MACE-MPA-0 (machine-learned potential) run on lanthanum scandium oxide in P3m1 finished: lowest optical phonon frequency at Γ (imaginary shown as negative) = -78.90 cm^-1
PBE run on Al3PAsSb in P3m1, at 6 GPa finished: lowest optical phonon frequency at Γ (imaginary shown as negative) = 46.66 cm^-1
PET-OMat-S (machine-learned potential) run on Sc4Te in P-421c finished: lowest optical phonon frequency at Γ (imaginary shown as negative) = 65.48 cm^-1
LDA run on WMoO6 in P4mm, at 4.5 GPa finished: lowest optical phonon frequency at Γ (imaginary shown as negative) = -772.0 cm^-1
PBEsol run on In2PAs in P-4m2, +3% uniaxial strain along [001] finished: lowest optical phonon frequency at Γ (imaginary shown as negative) = 59.35 cm^-1
PET-MAD-S 1.6 (machine-learned potential) run on In2GaAs2Sb in I4mm finished: lowest optical phonon frequency at Γ (imaginary shown as negative) = -98.02 cm^-1
PBEsol run on beryllium in P63/mmc, (0001) in-plane biaxial strain of -0.8% finished: lowest optical phonon frequency at Γ (imaginary shown as negative) = 474.1 cm^-1
MACE-MPA-0 (machine-learned potential) run on MnFe2Pd9 in P4/mmm finished: lowest optical phonon frequency at Γ (imaginary shown as negative) = 75.34 cm^-1
LDA run on rock-salt NbC in Fm-3m, +1.6% biaxial strain in the (001) plane finished: lowest optical phonon frequency at Γ (imaginary shown as negative) = 497.3 cm^-1
BLYP run on SnSiC2 in R3m finished: lowest optical phonon frequency at Γ (imaginary shown as negative) = 173.4 cm^-1, mean clamped-ion dielectric constant = 8.449
PBEsol run on Sn2STe in P4/mmm, at 0.5 GPa finished: lowest optical phonon frequency at Γ (imaginary shown as negative) = -98.16 cm^-1
MACE-MPA-0 (machine-learned potential) run on alpha-moly disilicide in I4/mmm, (110) in-plane biaxial strain of +0.75% finished: lowest optical phonon frequency at Γ (imaginary shown as negative) = 242.5 cm^-1